DFT results

Compound, Space group, System, Method, (001) surface energy γ for the lowest-energy termination at the lithium-rich limit [J/m2], "(001) work function (most stable termination, Li-rich limit) [eV]"
Ti6Li3B14, "R-3m, No. 166", "face: (0 0 1), rich: Li", r²SCAN, 0.16, 2.72